DFT results

TiCoGa2 (No. 63) / DFT-r2SCAN / theoretical density 7.337 g/cm^3 / average nearest-neighbor distance 2.390 Å / unit-cell edge length a 3.966 Å / cell length b 9.105 Å / lattice parameter c 6.173 Å / mean bond length between the Ti site and its 13 nearest neighbours 2.865 Å
indium tellurate (No. 64) / DFT (LDA) / calculated energy gap 0.0 eV